Computed values

We ran GGA-PBEsol on randomly distributed substitutional Ge on Mo sites in molybdenum in Im-3m (c = 12.0/100 per lattice site) and found that its typical nearest-neighbour Ge–Ge separation is 3.05 Å, its typical dNN(Ge→Mo) is 2.67 Å and its typical nearest-neighbour Mo–Mo separation is 2.66 Å.